Simulation summary

With hybrid DFT (HSE06), we obtain for GaNaGe (P63/mmc, #194) a ΔEf of -0.17 eV per atom. Calculations on CuAg (P4/nmm) with rev-vdW-DF2 yield a ΔEf of 0.06 eV per atom.